Simulation summary

According to HSE06-D3(BJ)//r²SCAN+rVV10 with a CCSD(T) cluster correction, the reaction O-SiH3* + OH → O-SiH2* + H2O (hydrogen abstraction by a radical; following O-H* + SiH3(NiPr2) → O-SiH3* + HNiPr2; the grafted Si is bonded to one O of the surface) on α-cristobalite SiO2(101) with a single-silanol surface concentration of 4.9 × 10¹⁴ cm⁻² (1.63 nm² cell) (remark: not checked against measurements; no saddle was found) has an overall E_a (max. rise from any state to a later state, incl. desorption) of 0.58 eV.